DFT results

According to DD-r2SCAN, the C_O–C_O center in corundum (aluminum oxide) (ground-state configuration in each charge state) (remark: the supercell may bias an open shell's anisotropy; not checked against measurements) has an algebraically smallest eigenvalue of Pij, the elastic dipole tensor, in the 0 charge state (positive if the crystal expands) of 1.4 eV, a median of the three elastic dipole tensor eigenvalues for the defect with charge 0 (positive when the crystal tends to expand) of 21.1 eV and a P1 in the 0 charge state (elastic dipole principal values ordered P1 ≥ P2 ≥ P3, positive for dilatation of the crystal) of 23.8 eV. At the DD-r2SCAN level, the La_Zr–Si_Hf center in ordered Hf0.5Zr0.5O2 (Pc, No. 7) (atomically ordered alloy, global-minimum geometry for each charge state q) (remark: not checked against measurements) shows a lowest principal elastic dipole moment at charge -1 and EF = Ev (positive sign: defect expands the lattice) of 16.8 eV, an intermediate principal value of the elastic dipole tensor (positive = expansive) for charge state -1, Fermi level at the VBM of 21.6 eV and a maximum principal elastic dipole, charge -1, EF − E_VBM = 0 (positive for expansion) of 27.0 eV. According to HSEsol, the F_O–Mg_Al center in rhombohedral LAO (R-3c, No. 167) (ground-state configuration in each charge state) (remark: rough, as the host's stress is far from linear; not checked against measurements) has an algebraically smallest eigenvalue of Pij, the elastic dipole tensor, in the 0 charge state (positive if the crystal expands) of 7.0 eV, a median of the three elastic dipole tensor eigenvalues for the defect with charge 0 (positive when the crystal tends to expand) of 8.9 eV and a P1 in the 0 charge state (elastic dipole principal values ordered P1 ≥ P2 ≥ P3, positive for dilatation of the crystal) of 9.6 eV. At the HSE level, the La_Hf–N_O center in hafnon (hafnium silicate) (ground-state configuration in each charge state) (remark: the pair may not be bound; not checked against measurements) shows a lowest principal elastic dipole moment at charge -2 and EF = Ev (positive sign: defect expands the lattice) of 29.9 eV, an intermediate principal value of the elastic dipole tensor (positive = expansive) for charge state -2, Fermi level at the VBM of 30.3 eV and a maximum principal elastic dipole, charge -2, EF − E_VBM = 0 (positive for expansion) of 35.9 eV.